Computed values

Within DFT-PBEsol, the band of the bend of OH bonded to two Hf and Mo (the lower in wavenumber of 2 such; one mode per cell) at the reacting site after the step O-H* + MoO2Cl2 → O-MoO2Cl* + HCl on hydroxylated monoclinic HfO2(001), with 7.6 bridging OH per nm² (1.1 nm² cell) (remark: not checked against measurements; the product may have lower forms; less sure, as it couples to atoms that were held) is found to have an infrared intensity (per cell, field normal to the surface) of 14 km/mol.

Within r²SCAN+rVV10, the band of the O-H stretch of weakly hydrogen-bonded OH bonded to Hf and Si (one mode per cell) at the reacting site after the step Hf-O-H* + AlMe3 → Hf-O-AlMe2* + CH4 (earlier: HfCl4 binds at O-H and loses Cl as HCl, then H2O replaces the grafted group's Cl with OH, releasing HCl (three times)) on α-cristobalite SiO₂(101) slab bearing 4.9 single silanols (≡Si-OH) per square nanometer of surface (1.6 nm² cell) (remark: not checked against measurements; the product may have lower forms) is found to have an infrared intensity (per cell, field normal to the surface) of 0.8 km/mol.

The band of the rock of CH3 bonded to Si (mixed with the rock of CH3 bonded to Mo and Si; the lower in wavenumber of 2 such; one mode per cell) at the reacting site before the step F* + SiMe3* → SiMe3F (earlier: SiMe3F dissociates at its bond to F) on Mo(110) with no preadsorbed species (1.1 nm² cell) was studied in rev-vdW-DF2 (remark: not checked against measurements), where its infrared intensity (per cell, field normal to the surface) equals 0.5 km/mol.

Within rev-vdW-DF2, the band of the rock of CH3 bonded to C (mixed with the twist of CH2 bonded to C and Zn; the highest in wavenumber of 4 such; one mode per cell) at the reacting site after the step ZnEt2 → ZnEt* + Et* on bare Ru(0001) (1.0 nm² cell) (remark: not checked against measurements; the product may have lower forms) is found to have an infrared intensity (per cell, field normal to the surface) of 0.0 km/mol.